Calculated properties

The Si_{Al}-V_{La} associate in rhombohedral AlLaO3 (R-3c, #167) was studied in HSE (remark: the host may rearrange around Si_Al–v_La(+2); a lower state of Si_Al–v_La(+2) may be missing), where its net magnetic moment of the defect with charge +2 equals 2 μ_B.
Within r2SCAN+rVV10, GaSr2O3Br (P4/nmm, #129) is found to have a layer thickness z_max − z_min from atomic coordinates of 12.81 Å, a strain ε of the layer when freed from the bulk of -0.2 %, a centre-to-centre layer separation in the crystal of 15.37 Å and a closest interlayer contact distance of 3.82 Å.
Within PBE0, the F_{O}-V_{O} associate in wurtzite BeO (P63mc, #186) is found to have a (+1/+3) CTL above the VBM of 3.84 eV, a (0/+1) CTL above the VBM of 7.50 eV and a (-1/0) CTL above the VBM of 7.71 eV.
Within r²SCAN, Ni21Ca2B6 (Fm-3m, #225) is found to have a net spin moment of 0.0 μB/atom.
Ti3SBr7 (P3m1, #156) was studied in r2SCAN+U+rVV10, where its strain ε of the layer when freed from the bulk equals 0.0 %, its centre-to-centre layer separation in the crystal equals 6.14 Å and its closest interlayer contact distance equals 3.80 Å.
K on Zr's site in K2Zr(BO3)2 (R-3m) was studied in DD-RSH-CAM, where its (-3/-2) CTL above the VBM equals 3.25 eV and its (-3/-2) CTL below the CBM equals 4.35 eV.
Within r2SCAN with HSE06 band edges, the Mg_{Nd} defect in Nd4Na5Si4O16F (I-4, #82) (remark: further charges may be stable) is found to have a number of unpaired non-4f electrons (q = 0) of 1 and a number of unpaired non-4f electrons (q = -1) of 0.00.
The (012) surface plane of HgGeS (Pmmn, #59) (top layer S, then Hg) was studied in r2SCAN+rVV10, where its surface relaxation Δz of the outer S atoms (relative to the slab center, outward positive) equals 0.25 Å.
Within r2SCAN+rVV10, the (Al_Zn + Zn_Al) defect complex in defect chalcopyrite Al2ZnTe4 (charge: 0) is found to have an antisite pair formation energy (nearby sites) of 0.30 eV.
Within r2SCAN with HSE06 band edges, B on Mg's site in MgO (Fm-3m) is found to have a zero-phonon line (ZPL) for hole capture at q = 0 of 5.52 eV, a d_FC (hole capture, initial charge state 0) of 1.93 eV, an E_em (radiative h⁺ capture, initial charge 0) of 3.59 eV and a free-to-bound emission linewidth at 300 K (hole capture in charge state 0) of 0.98 eV.
Within HSE, the (001) surface plane of Nb2SrO6 (P21/c, #14) (top layer 2 O, then Sr, from the bulk band edges) is found to have an ionization energy of 7.6 eV.
Within HSE, the Fe_{Ga}-Sn_{Ga} associate in GaN is found to have a (0/+1) CTL above the VBM of 2.24 eV and a (0/+1) CTL below the CBM of 0.95 eV.
Within r²SCAN, the (01-12) surface plane of Re6Ba2S11 (R-3c, #167) (top layer half a plane of S, then BaS, from the bulk band edges) is found to have a CBM depth below vacuum of 2.9 eV.
Within r²SCAN, Al_{i} migration in zinc-blende BN (1+ charge state) (remark: At the highest saddle the closed shell isn't the lowest electronic state; this method missed its lab check) is found to have an energy barrier for migration in three dimensions of 4.08 eV.
The (010) surface of YbCrO3 (Pnma) (ending in O over Cr and, on the other side, ending in YbO over O) was studied in r²SCAN, where its average surface energy equals 1.75 J m⁻² and its directionally averaged mean tensile surface stress f equals 0.8 N/m.
Within r2SCAN+U, the (11-2) surface plane of NiCuO2 (C2/m, #12) (top layer O, then CuNi) is found to have a surface relaxation Δz of the outer O atoms (relative to the slab center, outward positive) of -0.02 Å.
SrMgSbI (R-3m) was studied in r2SCAN+rVV10, where its χ (monolayer) equals 3.66 eV, its layer thickness z_max − z_min from atomic coordinates equals 11.49 Å, its strain ε of the layer when freed from the bulk equals 0.0 %, its centre-to-centre layer separation in the crystal equals 14.82 Å and its closest interlayer contact distance equals 4.32 Å.
Within r²SCAN, a dilute Nb solute in hexagonal Mn3Sn (P63/mmc) (remark: it replaces Mn) is found to have an enthalpy of dissolution per solute atom at saturation of 0.25 eV, a volume change of 2.5 Å³ per solute atom and an impurity moment μ_imp of 0.8 μ_B.
A substitutional Sm impurity at the In site in Ba2InO3F (P4/nmm, tetragonal) was studied in r2SCAN with HSE06 band edges, where its zero-phonon line (ZPL) for electron capture at q = +1 equals 3.42 eV, its reorganisation energy λ for electron capture by a centre of charge +1 equals 0.95 eV, its average phonon energy ⟨ħω⟩ for electron trapping at a defect of charge +1 equals 43 meV, its lower bound on the Huang–Rhys factor S for electron capture in charge state +1 equals 21.8, its classical CC-diagram barrier to nonradiative electron trapping by a defect of charge +1 equals 1.61 eV and its free-to-bound emission peak (radiative electron capture, initial q = +1) equals 2.47 eV.
The V_{Ba} defect in Zn2BaSi2O7 (Cmcm, #63) was studied in DD-RSH-CAM, where its (-1/0) CTL above the VBM equals 2.48 eV, its (-1/0) CTL below the CBM equals 5.17 eV, its (-2/-1) CTL above the VBM equals 2.96 eV and its (-2/-1) CTL below the CBM equals 4.69 eV.
Within HSE, the (010) surface plane of ZnAg2SiO4 (Pc, #7) (top layer O, then AgZnO, from the bulk band edges) is found to have an ionization energy of 6.9 eV.
The V_{S} defect in CuGePS (R3m, #160) (in the growth that favours it most) was studied in r2SCAN with HSE06 band edges (remark: further charges may be stable), where its defect formation energy at mid-gap equals 0.76 eV.
The (011) surface plane of YbNdS3 (Cmcm, #63) (top layer S, then S, S and Nd2Yb2) was studied in r²SCAN, where its surface relaxation Δz of the outer S atoms (relative to the slab center, outward positive) equals -0.25 Å.
The P_{Zr} defect in ZrO2 (Pca21, #29) was studied in r2SCAN with HSE06 band edges (remark: further charges may be stable), where its free-to-bound emission linewidth at 300 K (hole capture in charge state -1) equals 0.75 eV.
Within r²SCAN, the (001) surface plane of SnMnCa (P4/nmm, #129) (top layer Ca, then Sn) is found to have an average surface stress (f_xx + f_yy)/2 (positive in tension) of 0.5 N/m.
The H_{i} defect in ScAgP2S6 (P-31c, #163) was studied in r2SCAN+rVV10 with HSE06 band edges, where its (-1/+1) CTL above the VBM equals 1.58 eV and its (-1/+1) CTL below the CBM equals 1.38 eV.
Within HSE, the Ba_{K} defect in HfKS2F (P21/m, #11) is found to have a (0/+1) CTL above the VBM of 2.67 eV and a (0/+1) CTL below the CBM of 0.08 eV.
Within r²SCAN, the (100) surface plane of t-HfO2 (top layer half a plane of HfO2, then HfO2, from the bulk band edges) is found to have an ionization energy of 6.7 eV.
Within HSE, the (010) surface plane of InCdAgSe3 (Cm, #8) (top layer InCdAgSe3, then InCdAgSe3, from the bulk band edges) is found to have a CBM depth below vacuum of 5.0 eV.
Within r2SCAN with HSE06 band edges, Zn on Mg's site in MgZn2N2 (P-3m1) (in equilibrium with the phases into which the crystal would decompose) is found to have a formation energy in the 0 charge state with the Fermi level at the valence band maximum of 0.74 eV.
The (01-11) surface plane of hexagonal perovskite Nb4Ba5O15 (top layer BaO, then Ba, from the bulk band edges) was studied in r²SCAN, where its ionization energy equals 4.3 eV.
The (010) surface plane of Sc2Se3 (C2/c, #15) (top layer ScSe2, then Sc2Se2) was studied in r²SCAN, where its surface relaxation Δz of the outer Sc atoms (relative to the slab center, outward positive) equals -0.38 Å and its surface relaxation Δz of the outer Se atoms (relative to the slab center, outward positive) equals 0.08 Å.